crystal, space group, system, functional, remark, theoretical energy gap between occupied and unoccupied states [eV]
ordered InP0.5As0.25Sb0.25, Pm, "Sb_As^{×}, 32-atom supercell", HSE, -, 0.174
ordered Hf0.5Ti0.5S2, P3m1, "Ti-site vanadium, 1 out of 4", r2SCAN+D3(BJ), -, 0.000
Mo2 Si6 W1, C222, "Mo_W^{×}, 36-atom supercell", r²SCAN, -, 0.033
SiGe, Imm2, "neutral Ge vacancy, under -1.2% of biaxial strain in the (110) plane, 32-atom cell", GGA-PBE, "doubtful: the moment doesn't fit the electron count, so bands are partly filled on this k-mesh", 0.000